Within r2SCAN+rVV10, a Cl atom (bonded to Ti, and to Hf of the surface) of intact adsorbed TiCl4 on pristine (001) facet of m-HfO2 (surface concentration Γ = 0.95 nm⁻²) (remark: the surface is metastable, as it has a lower form; at best metastable, as a reacted form is lower) is found to have a d(Cl–Ti) of 2.38 Å, a length of the Cl-Hf bond to the substrate of 2.64 Å and a vertical distance above the highest heavy atom of the adsorbate-free surface of 1.4 Å.

Within RPBE at r2SCAN's lattice, a vacancy–H defect pair (V_O–H_i) in hexagonal lanthanum oxide [P-3m1] (charge +1, at a 6-fold site of O, D3d symmetry, local vibrational mode: the highest of 2) (remark: the H fills the vacancy) is found to have an ω_harm (70-site cell, 1 k-point) of 762 cm⁻¹.

Within RPBE//rev-vdW-DF2, Al(CH3)2 adsorbed on the Al/Sc-terminated (111) surface of Al3Sc at an acetylacetonate precoverage of 2.5 nm⁻² (2.03 nm² cell, acac: acetylacetonate) (remark: the same calculation in rev-vdW-DF2 missed its lab check on clean surfaces) is found to have a formation energy referenced to solid Al and gas-phase CH4 and H2 of 0.64 eV.

Si–O bond cleavage in SiF3-OSiH3 (a cluster model of SiO2) by F⁻ in aqueous solution (with 1 more explicit water and 1 M etchant, adduct-forming associative path) was studied in ωB97M-V/SMD//B3LYP-D4 (remark: this method missed its lab check; with so few waters the separated reactants lie too high, so the etchant seems too reactive), where its electronic energy of the fourth saddle point (Si–O dissociation step) relative to the separated-reactant asymptote equals -90.6 kJ mol⁻¹ and its ΔE_elec of the product complex vs. separated reactants equals -119.4 kJ mol⁻¹.

the C-site vacancy in the interface region of SiO2 on a 4H-SiC(1-100) substrate (on the 4H-SiC side, 1.2 Å from interface 2, site with 4 Si nearest neighbors) was studied in hybrid DFT (HSE06) (remark: one site in one model; the carrier is trapped on other atoms nearby; involves a charge that breaks a bond of the interface's own; this method missed its lab check), where its E(0/-2) − EV in terms of the 4H-SiC valence band edge equals 2.78 eV, its energy of the 4H-SiC CBM above the 0/-2 transition level equals 0.35 eV, its 0/-2 trap level above the valence band edge of amorphous SiO2 equals 5.28 eV and its trap level (0/-2) below EC of a-SiO2 equals 2.19 eV.

The recoil ejection of SiCl3 from the surface of α-quartz SiO2(0001) with 9.7 geminal silanols per nm², then modified (OH replaced by Cl: 9.7 per nm²) (kick along the outward normal to the group SiCl3 as a whole, which has 1 Si-O bond to the surface and whose Si lies 1.94 Å below the highest atom, 1.44 nm² cell at 0 K) was studied in DFT (r2SCAN) (remark: on a coarse k-mesh that may miss the band edges), where its calculated slab Eg before the momentum kick equals 6.01 eV.

Within r2SCAN + T-matrix and Boltzmann transport, interstitial Al in rutile GeO2 [P42/mnm] (charge +3, no free-carrier scattering, 1e20 defects/cm³) (remark: this method missed its lab check on dopants that give free carriers; the defect's scattering is probably a little low) is found to have a defect contribution to the mean phonon scattering rate at 1.5 THz of 4.7 ns⁻¹, a defect contribution to the mean phonon scattering rate at 2 THz of 17 ns⁻¹, a defect contribution to the mean phonon scattering rate at 3 THz of 110 ns⁻¹, a defect contribution to the mean phonon scattering rate at 4 THz of 290 ns⁻¹, a defect contribution to the mean phonon scattering rate at 6 THz of 160 ns⁻¹ and a defect contribution to the mean phonon scattering rate at 8 THz of 160 ns⁻¹.

gaseous Mg(NMe2) (name: (dimethylamido)magnesium) was studied in binary-encounter-Bethe (BEB) theory on G0W0 levels//ωB97X-D3(BJ) (remark: not checked against measurements), where its total ionization cross section at an incident electron energy of 50 eV equals 12.6 Å², its total ionization cross section at an incident electron energy of 70 eV equals 12.7 Å², its total ionization cross section at an incident electron energy of 100 eV equals 11.9 Å², its total ionization cross section at an incident electron energy of 200 eV equals 9.07 Å², its total ionization cross section at an incident electron energy of 500 eV equals 5.16 Å² and its total ionization cross section at an incident electron energy of 1000 eV equals 3.08 Å².

interstitial hydrogen in amorphous indium tungsten oxide (In:W = 14:1) (156-atom supercell, sample 5) was studied in HISS + transition-state theory with r2SCAN prefactors (remark: a learned potential made the glass; the activation energy is too high, to judge by measurements on In-Ga-Zn oxides), where its effective activation energy of defect diffusion, charge state +1, 100 to 400 °C equals 1.46 eV and its log10 of the diffusion pre-exponential factor D0 in cm²/s, charge state +1, 100 to 400 °C equals -0.8.

Within DD-PBE0 on HSE06 geometries, Li on Ga's site next to Ti on Ga's site in beta-Ga2O3 [C2/m] (charge +2, spin 3/2, on the Ga site with 4 O at a mean 1.84 Å and the Ga site with 6 O at a mean 2.00 Å, about Cs symmetry, nucleus: Ti with 6 O at 1.88 to 2.13 Å, part of the defect, 3.65 Å from the atom with the most spin) (remark: the ground state is unsure) is found to have a Voronoi spin population of the atom of -0.001 electrons.

Within RPBE//rev-vdW-DF2, CH2 adsorbed on Rh(111) precovered with 3.0 CH2CHCH2 per nm² (1.01 nm² cell) (remark: the same calculation in rev-vdW-DF2 missed its lab check on clean surfaces) is found to have a formation energy ΔEf with respect to gaseous CH4 and H2 of 1.56 eV and a shift in adsorption energy vs. the clean surface (positive if weaker) of 0.37 eV.

gaseous IrCp(CO)(py) (name: carbonyl(cyclopentadienyl)(pyridine)iridium) was studied in binary-encounter-Bethe (BEB) theory on G0W0 levels//ωB97X-D3(BJ) (remark: not checked against measurements), where its total ionization cross section at an incident electron energy of 8 eV equals 1.04 Å², its total ionization cross section at an incident electron energy of 10 eV equals 2.86 Å², its total ionization cross section at an incident electron energy of 12 eV equals 5.21 Å², its total ionization cross section at an incident electron energy of 15 eV equals 9.36 Å², its total ionization cross section at an incident electron energy of 20 eV equals 17.0 Å² and its total ionization cross section at an incident electron energy of 30 eV equals 28.0 Å².

Within PBEsol on HSE06 geometries, a Co dopant on a Ti site (CoTi) in anatase titanium dioxide (charge +1, spin 1, about Cs symmetry, nucleus: Co with 6 O at 1.77 to 1.94 Å, part of the defect and with the most spin) (remark: a lower, rearranged state exists; another electronic state than HSE06's) is found to have a Voronoi spin population of the atom of 1.054 electrons.

a single H atom with free-standing graphene containing one Stone-Wales defect (atom at the site where it lands) was studied in rev-vdW-DF2 on r2SCAN+rVV10 geometries (remark: the spin state depends on the k-mesh), where its magnetic moment from the integrated net spin density equals 0.00 Bohr magnetons.

CdTe [F-43m] (in compression along [111], other stresses relaxed) was studied in RPBE, where its σ_true (compression positive) at compressive strain ε = 0.8% equals 0.36 GPa, its σ_true (compression positive) at compressive strain ε = 2% equals 0.91 GPa, its σ_true (compression positive) at compressive strain ε = 4% equals 1.75 GPa, its σ_true (compression positive) at compressive strain ε = 6% equals 2.59 GPa, its σ_true (compression positive) at compressive strain ε = 8% equals 3.39 GPa and its σ_true (compression positive) at compressive strain ε = 10% equals 4.13 GPa.

SiH3SiH2SiH2/Si-terminated NbSi2(10-12) with an Cl precoverage of 9.1 nm⁻² (1.53 nm² of surface per periodic cell) was studied in r2SCAN+rVV10//rev-vdW-DF2 (remark: the same calculation in rev-vdW-DF2 missed its lab check on clean surfaces; the surface itself rearranges; the layer rearranges into a higher form than its reference, and a lower one may exist; an adsorbed state may be short-lived; the layer has a lower arrangement that the search missed; the search may have missed a lower arrangement of the layer; may include a further rebuilding of the surface), where its shift in adsorption energy vs. the clean surface (positive if weaker) equals 0.93 eV.

the step from cyclo[CCCH2CH2CH(O)CCH2CH]* and O* (initial state) to cyclo[CCCH2CH2CH(O)CCHCH]* and OH* (final state) on the Ir(100) facet was studied in r2SCAN+rVV10//rev-vdW-DF2 (remark: the same calculation in rev-vdW-DF2 missed its lab check), where its activation energy relative to the separately adsorbed reactants equals 1.09 eV.

an isolated fluorine adatom supported on monolayer hexagonal BN was studied in DFT (PBEsol) (remark: not checked against measurements), where its ΔE_ads from the free atom (negative = exothermic) equals -2.120 eV.

A N–Ti defect pair (NO–TiIn) in bixbyite indium oxide [Ia-3] (charge +1, spin 1/2, on the In site with 6 O at a mean 2.19 Å, about C1 symmetry, nucleus: O with 4 In at 2.14 to 2.23 Å, 2.87 Å from the atom with the most spin) was studied in DD-PBE0 on HSE06 geometries (remark: this charge is never the stable one), where its ¹⁷O isotropic hyperfine coupling constant equals -7.22 MHz, its ¹⁷O dipolar hyperfine coupling T (A∥ = a_iso + 2T) equals -5.10 MHz, its ¹⁷O NQCC equals 1.27 MHz and its Voronoi spin population of the atom equals 0.028 electrons.

Within r2SCAN with HSE06 band edges, a Gd dopant on a B site (GdB) in c-boron phosphide (remark: not converged with the cell's size) is found to have a zero-phonon line for electron capture in charge state +1 of 1.46 eV, a relaxation energy for electron capture in charge state +1 of 0.14 eV, a mean phonon energy Eph for capture of an electron by the +1 charge state of 52 meV, a lower bound on the electron–phonon coupling strength (Huang–Rhys S) for electron capture at defect charge +1 of 2.8, a classical barrier for nonradiative electron capture in the +1 charge state of 3.01 eV and an emission FWHM at 300 K for electron capture in charge state +1 of 0.23 eV.

A Rh dopant on a Mo site (RhMo) in α-molybdenum ditelluride was studied in DD-RSH-CAM (remark: a charge may not be stable; a further charge may be stable), where its max. stable charge state q equals 1 e.

Within DFT (r2SCAN), Ta on Al's site in alpha-Al2O3 [R-3c] (net spin 1 μB at charge -3 and 0 μB at charge -4, in a metastable form at charge -3) (remark: one charge is never the lowest (negative U); an unsure charge correction; such values missed their lab check) is found to have a PL band width W(0 K) for hole capture by the -4 state of 0.63 eV.

A N–Ti defect pair (NC–TiSi) in 4H-silicon carbide [P63mc] (4H polytype, charge 0, spin 1/2, on the hexagonal site of C and the quasi-cubic site of Si, about Cs symmetry, nucleus: Si with 4 C at 1.83 to 1.90 Å, 3.11 Å from the atom with the most spin, mean of 2 alike) was studied in hybrid DFT (HSE06), where its Voronoi spin population of the atom equals 0.008 electrons, its s-orbital spin population in the atom's PAW sphere equals 0.003 electrons and its l = 1 component of the spin population in the atom's PAW sphere equals 0.004 electrons.

Within HSE06 ΔSCF on r2SCAN+rVV10 geometries, a C atom (bonded to H, 2 C and Mg; one of 10 alike) of intact adsorbed MgCp2 on (0001) surface of β-Si3N4 with OH and NH coverages of 6.0 and 6.0 nm⁻² (surface concentration Γ = 0.67 nm⁻²) (remark: its lab check passed, but had no case like this; the surface is metastable, as it has a lower form) is found to have a C 1s core-level binding energy (CLBE, from the surface's pre-adsorption vacuum level, aligned to one measured peak) of 288.91 eV.